First-principles data

According to HSEsol, LaHf2Ga2 intermetallic in I4/mmm has a density of electronic states g(E) within roughly 0.2 eV on either side of the Fermi level of 0.814 states/eV per atom.

At the MS-B86bl level, LaTi2PdRh intermetallic in I4mm shows a density of electronic states g(E) within roughly 0.2 eV on either side of the Fermi level of 0.828 states/eV per atom.